Cu in Fm-3m, Cl-N pair (Cl on Cu's site and interstitial N), 108-site supercell, 3.25 Å apart, sharing no host neighbours, N beside 6 Cu by r2SCAN → change in total relaxation volume on association of the two defects 0.1 Å³, largest displacement among the host lattice atoms 0.20 Å, QTAIM atomic charge q(Cl) -0.61 e, shortest Cl-Cu interatomic distance 2.42 Å, displacement of Cl from the ideal lattice site 0.27 Å, QTAIM atomic charge q(N) -1.22 e
Al in Fm-3m, cubic, O-S pair, with O interstitial and S substituting off-center for Al,, supercell: 108 sites, separation: 3.01 Å, shared host neighbors: 2, Al neighbors: 4 for O, 5 for S by r2SCAN → change in total relaxation volume on association of the two defects 0.0 Å³, largest displacement among the host lattice atoms 0.23 Å, QTAIM atomic charge q(O) -1.84 e, shortest O-Al interatomic distance 1.86 Å, QTAIM atomic charge q(S) -1.79 e, shortest S-Al interatomic distance 2.32 Å